Computed values

According to r2SCAN, Mn1 W7 (R-3m, No. 166) has a states at the Fermi level of 0.48 per eV per atom.